Calculated properties

1. F adatom on clean Ni(111), coverage 1.20 per nm²: r2SCAN+rVV10 shortest bond length between an F atom of the adsorbate and an Ni atom of the surface 2.01 Å